Simulation summary

[RPBE on r²SCAN geometries] vanadium mononitride (VN) [P6̄m2, #187], substitutional chromium on the vanadium site (remark: not checked against measurements): defect formation energy of dissolved Cr, chemical potentials fixed by bulk Cr and bulk V = 1.03 eV
[r2SCAN] diffusion of the interstitial F along the Σ5 (310)[001] symmetric tilt grain boundary in L12 Al3Sc (remark: not checked against measurements): migration energy along [13̄0] = 1.45 eV
[RPBE//rev-vdW-DF2] reaction Rh(cod)(Cp)* → Rh(cyclo[CCHCHCHCH])(cod)* + H* on Rh(211) precovered with 1.1 (Cp) per nm², 1.78 nm² cell, cod: 1,5-cyclooctadiene (remark: an adsorbate's ring lies on the surface, and has nearly left its metal; the reactant is unbound in this method, so this means little): activation barrier relative to the adsorbed reactant = 0.47 eV
[PBEsol ΔSCF on r²SCAN+rVV10 geometries] low-cristobalite SiO₂ (101) facet terminated by single silanols at 4.9/nm², N atom (in C2H9N2Si; bonded to 2 C and Si; accepting an H bond from O) of the adsorbed product of the step O-SiH(NMe2)2* + NH3 → O-SiH(NH2)(NMe2)* + HNMe2 (earlier: SiH(NMe2)3 binds at O-H and loses NMe2 as HNMe2), at a coverage of 0.61/nm² (remark: not checked against measurements; the product may have lower forms): N 1s binding energy shift with respect to N bound to 2 C and one Si in gaseous tris(dimethylamino)silane = 0.62 eV
[r²SCAN+rVV10 with HSE06 band edges] α-bismuth(III) telluride, phosphorus interstitial defect (remark: a lower state may be missing; this method missed its lab check on levels): zero-phonon energy for hole capture at a centre of charge -1 = 0.43 eV, Franck–Condon shift for hole capture at charge -1 = 0.10 eV, photoluminescence linewidth at 300 K for recombination of a valence-band hole with the defect in charge state -1 = 0.17 eV
[LAK on r²SCAN geometries] amorphous In-Ga-Zn oxide (In:Ga:Zn = 3:2:1), O atom (bonded to 1 In, 1 Ga and 2 Zn; 2.62 Å from the defect) at an O vacancy holding one H (charge -1; as H on metal; the missing O was bonded to 1 In, 1 Ga and 2 Zn; nearest metals Ga at 1.8 Å, Zn at 1.8 Å, In at 2.4 Å, Zn at 2.4 Å and Ga at 2.6 Å) (remark: such values missed their lab check; a learned potential made the glass; it may ionize in a larger cell; metals trap two of the electrons, and in HSE06 such forms are almost never as stable as charge +1): oxygen-17 quadrupolar coupling C_Q = 1.66 MHz
[DD-r²SCAN] zinc-blende indium(III) phosphide, substitutional manganese on the indium site, lowest-energy configuration for each charge state: acceptor ionization energy (-1/0) = 0.23 eV, rate of change with pressure of ET − EV for the (0/-1) level = 10 meV/GPa, pressure coefficient of the (0/-1) transition level relative to the conduction band, as depth below the CBM = 77 meV/GPa [lab value: InP (F-43m): defect level above the valence band 0.27 eV (for Mn, acceptor)]
[r2SCAN] Mg at the Σ9 (114)[1-10] symmetric tilt grain boundary in fcc Cu, one solute atom per 1.08 nm² (remark: not checked against measurements): surface segregation energy from a substitutional site in bulk Cu, solute at its most stable site on either fracture surface (negative if bound) = -0.79 eV
[RPBE on rescaled r²SCAN geometries] rhodium silicide (RhSi) [Pnma, #62], one Br atom captured by the Si monovacancy, Br adjacent to 6 Rh and 4 Si (remark: not checked against measurements; the lowest interstitial has a host atom off its site, which may take a high barrier to reach; the small cell strains the interstitial, raising its energy): interstitial Br–vacancy binding energy without zero-point correction (positive = attractive) = 4.87 eV, Eb(Br–vacancy) for interstitial Br (positive = bound, incl. r²SCAN ZPE) = 4.87 eV
[HSE06 on r²SCAN geometries] non-crystalline In–Ga–Zn oxide with [In]:[Ga]:[Zn] = 2:3:1, O atom (bonded to 2 In and 1 Ga; 2.79 Å from the defect) at an O vacancy (charge 0; the missing O was bonded to 2 Ga and 1 Zn; nearest metals Ga at 1.5 Å, Zn at 1.8 Å, In at 2.5 Å, Ga at 3.0 Å and Zn at 3.2 Å) (remark: such values missed their lab check; a learned potential made the glass): oxygen-17 quadrupolar coupling C_Q = 6.57 MHz
[r²SCAN+rVV10] H-terminated Si(100)-(2×1) (one H per dimer atom), band of the symmetric B-Cl stretch of Cl bonded to B (mixed with the Si-B stretch of B bonded to two Cl and Si; the higher in wavenumber of 2 such; one mode per cell) at the reacting site after the step Si-H* + BCl3 → Si-BCl2* + HCl, 1.2 nm² per periodic cell (remark: the product may have lower forms): mean internuclear distance r of the bonds taking part in the stretch = 1.750 angstrom, Cartesian spring constant between the bonded atoms along the internuclear axis = 17.0 eV/Å², band composition (share of the assigned motion) = 46 %
[r²SCAN+rVV10] single Co adatom on the Ru_0.75Cu_0.25 top layer of Ru(0001) (remark: the slab's magnetism may be an artefact; the added element's arrangement is assumed): d_min(adatom–Ru) at the lowest-energy adsorption site = 2.38 angstrom, adatom z coordinate at its ground-state site, with the clean surface's topmost atom at z = 0 = 1.60 angstrom, QTAIM (Bader) charge at the minimum-energy site = 0.18 e, absolute Hirshfeld spin moment of the adatom at its most stable site = 2.25 Bohr magnetons
[DD-r²SCAN] 4H-silicon carbide [P6₃mc, #186], scandium-fluorine pair (Sc(Si)–F(C)), lowest-energy configuration for each charge state (remark: not checked against measurements): relaxation volume (charge state +1, electron reservoir at the VBM) = 11.2 Å3, ΔV_rel (q = +1, EF = EC) = 11.6 Å3, slope of defect formation energy vs. (001) biaxial tensile strain, charge state +1, Fermi level at VBM = -324 meV/%, rate of change of the formation energy with uniaxial-stress tensile strain along [100], q = +1, Fermi energy at the valence band edge, lowest value over orientations = -143 meV/%, max. dE_f/dε over orientations (uniaxial stress ∥ [100], tensile ε > 0, q = +1, EF = E_VBM) = -101 meV/%
[HSE06] rutile stannic oxide [P4₂/mnm, #136], substitutional technetium on the tin site, lowest-energy configuration for each charge state (remark: not checked against measurements): defect relaxation volume for q = 0 = -2.9 Å3
[r²SCAN+rVV10] hydroxylated m-HfO₂(1̄11) (2.3 terminal OH and 2.3 μ-OH per nm²), band of the twist of CH2 bonded to C and Ga (mixed with the rock of CH3 bonded to C; the higher in wavenumber of 2 such; one mode per cell) at the reacting site after the step O-H* + GaEt3 → O-GaEt2* + C2H6, 1.3 nm² per periodic cell (remark: the product may have lower forms): band composition (share of the assigned motion) = 44 %
[HSE06 on r²SCAN geometries] non-crystalline In–Ga–Zn oxide with [In]:[Ga]:[Zn] = 10:1:1, In atom (bonded to 5 O at 2.08 to 2.21 Å), non-defective cell, melt-quench realization 7 (remark: such values missed their lab check, which had only other elements; a learned potential made the glass): ¹¹⁵In C_Q = -197 MHz
[PBEsol on r²SCAN geometries] zirconium diboride (ZrB₂) [P6/mmm, #191], vacancy-mediated platinum diffusion, Zr-substitutional, in a pair with V_Zr, rich limits at Δμi = 0 or zero vacancy formation energy, whichever is reached first, without other compounds (remark: the same calculation in r2SCAN missed its lab check; may not be converged with the cell's size; an upper bound; diffusion in real samples may be far faster): Ea for diffusion, equilibrium cv, Zr-rich = 9.90 eV, Ea for diffusion, equilibrium cv, B-rich = 6.66 eV
[r²SCAN+rVV10] monoclinic HfO₂:(N,H) (P21/c, N on 1.56% and H on 1.56% of anion sites), σ = 0, Hf₃₂O₆₂NH supercell: average Born effective charge of Hf = 5.12 e, average Born effective charge of O = -2.58 e, average Born effective charge of H = -0.91 e, average Born effective charge of N = -3.19 e
[HSE06 ΔSCF] a-HfO₂-coated a-InGaZn₄O₇, Ga atom (bonded to 3 O at 1.92 to 1.99 Å and 1 Hf at 3.13 Å; 1.5 Å from the defect's centre; 0.5 Å into the amorphous InGaZn4O7 from the interface) at an O vacancy (charge 0; 0.6 Å into the amorphous InGaZn4O7 from the interface) in a stack (remark: atoms' shifts narrowly missed their lab check; one small model of the interface): Ga 2p chemical shift relative to the same atom in the absence of the defect = -0.79 eV
[harmonic transition-state theory on RPBE//rev-vdW-DF2] reaction Si₂Cl₆* → 2 SiCl₃* on Si-terminated C54-TiSi₂(111) precovered with 1.7 C₆H₆ per nm², slab cell with a surface area of 1.82 nm² (remark: only an estimate, as no saddle converged; may be too fast, as any rise to the separated fragments isn't counted; the reactant is unbound in this method, so this means little): log10(k1/s⁻¹), forward step, T = 200 °C = -0.7, log10(k1/s⁻¹), forward step, T = 300 °C = 1.6, log10(k1/s⁻¹), forward step, T = 400 °C = 3.3
[r2SCAN] OsAl [Pm-3m], Hf on Os's site, rich limits set by the pure elements or spontaneous vacancies, ignoring other compounds (remark: not checked against measurements): defect formation energy of dissolved Hf, Os-rich chemical potentials, bulk Hf reference = 0.07 eV, defect formation energy of dissolved Hf, Al-rich chemical potentials, bulk Hf reference = -0.81 eV
[harmonic transition-state theory on r²SCAN+rVV10//rev-vdW-DF2] reaction SiH₃CH₃* → SiH₂CH₃* + H* on Si-terminated PtSi(011) (axes b < a < c) precovered with 17.7 Pt per nm², slab cell with a surface area of 1.58 nm² (remark: the same calculation in rev-vdW-DF2 missed its lab check on clean surfaces' barriers; no saddle was found on the path): log10 of the reactive sticking probability at 300 °C = 0.0
[rev-vdW-DF2] few-layer WS₂ (N = 6) with AbA BcB AbA CaC AbA BcB stacking, site order: bottom to top, uppercase = anion (remark: not checked against measurements): lattice parameter fixed to that of the isolated monolayer = 3.170 angstrom, out-of-plane potential difference (top minus bottom, in vacuum) = -61.0 mV, vertical 2D polarization (up is positive) = -0.540 pC/m
[ωB97M(2) with measured sublimation enthalpies and rev-vdW-DF2's formation energy of the solid] reaction NiCp(NO)(g) + 2 SiH3CH3(g) → NiSi2(s) + 3/4 CpH(g) + 5/8 C2H2(g) + HCN(g) + CO(g) + 41/8 H2(g) (remark: the same calculation in ωB97M-V missed its lab check): ΔrH(298 K) = 1.58 eV